Computed values

Crystal	Symmetry	Method	Result
Y6NiCuGe4	P2/c	r2SCAN	magnetization M 0.16 Bohr magnetons per atom
AlZr4S8	R-3m	r2SCAN	atomic volume 21.0 Å³/atom
Zr2Si3S	Cmcm	r2SCAN	ρ 4.87 g cm⁻³; energy above the convex hull of competing phases 11 meV atom⁻¹; cohesive energy (E_coh) 5.72 eV per atom; DOS at the Fermi level 0.20 per eV per atom
Sc2CuIn	Fm-3m	r2SCAN	enthalpy of formation -0.37 eV per atom